Calculated properties

rhombohedral Rh1 Si1 Sr2 in R3m, rhombohedral
functional: r²SCAN+rVV10
ħω_p (intraband, unscreened): 4.19 eV
minimum unscreened plasma energy over polarizations: 1.91 eV
first (lowest) plasmon energy: 5.14 eV
−Re(ε)/Im(ε) at a wavelength of 633 nm: 0.93
solar absorptance α_s (opaque): 42 %
light transmittance τ_v of a 10 nm layer: 53 %

orthorhombic Cl4 K1 Tl3 in Cmmm, orthorhombic
functional: r²SCAN+rVV10
distance between the nearest potassium and chlorine atoms: 3.11 Å
distance between the nearest thallium and chlorine atoms: 3.17 Å

KMnP2Se7 in P1
functional: r²SCAN+rVV10
average K Bader charge: 0.85 e
average Mn Bader charge: 1.19 e
average P Bader charge: 0.51 e
average Se Bader charge: -0.44 e

tetragonal CrCmO4 in I4122, tetragonal
functional: r²SCAN+U
absolute value of the spin moment μ_S at the Cr site (SOC included): 0.89 μB
size of the spin moment μ_S per curium atom with spin-orbit interaction included: 6.23 μB
total spin moment M_spin with spin–orbit coupling (SOC): 7.83 μB per formula unit

orthorhombic Bi1 Cu1 S1 in Pnma, orthorhombic
functional: DFT-r2SCAN
bare plasma frequency ω_pl: 0.30 eV
√⟨v_F²⟩: 2.04 ×10⁵ m/s
minimum plasma energy ħω_p: 0.22 eV
max. plasma freq.: 0.36 eV
best-axis ρλ: 858 ×10⁻¹⁶ Ω m²

monoclinic Ni1 O9 S3 in Cc, monoclinic
functional: r²SCAN+U
average Ni Bader charge: 1.50 e
average S Bader charge: 3.52 e
average O Bader charge: -1.34 e

monoclinic C4H9CdCl3N2O in P21/c, monoclinic
functional: r²SCAN+rVV10
G: 6.6 GPa
tensile modulus: 17.4 GPa
ν: 0.31
crystal density: 2.23 g/cm^3
incompressibility K: 15.1 GPa
A_U: 1.4

ZrFeNiAl in F-43m
functional: DFT-r2SCAN
elastic modulus c11: 235 GPa
elastic modulus c12: 97.8 GPa
elastic modulus c44: 79.4 GPa

HfMoCr4 in F-43m
functional: DFT-r2SCAN
absorption cross section per unit volume of a small sphere in water from 400 to 700 nm: 7.6 μm²/μm³
absorption cross section per unit volume of a small sphere in water from 700 to 1350 nm: 2.4 μm²/μm³

orthorhombic Ge1 Pd4 in Cmmm, orthorhombic
functional: DFT-r2SCAN
compression modulus: 163 GPa

monoclinic Co1 Ge1 Sc2 Si1 in C2/m, monoclinic
functional: DFT-r2SCAN
elastic modulus c44: 73.3 GPa
elastic modulus c55: 74.9 GPa
elastic modulus c66: 89.0 GPa
elastic modulus c15: 3.5 GPa
elastic modulus c25: 0.0 GPa
elastic modulus c35: 8.1 GPa

(C4H10N2)(C6H6O2) in P-1
functional: r²SCAN+rVV10
per-atom electron population of the occupied N(2p) states: 3.6
N 2p-band center vs. VBM (occupied states): -5.10 eV

Ta4Sb in I4/m
functional: DFT-r2SCAN
absorptive part ε_2 of the interband dielectric function averaged from 800 to 2500 nm: 44

BaPt2Sn2 in P4/nmm
functional: DFT-r2SCAN
cell volume per atom: 24 Å³ per atom

monoclinic Se5 Te1 Y4 in C2/m, monoclinic
functional: r²SCAN+rVV10
compression modulus: 42 GPa

triclinic NaMnCm3Ti3O12 in P1, triclinic
functional: r²SCAN+U
total moment μ_tot: 0.00 μB per formula unit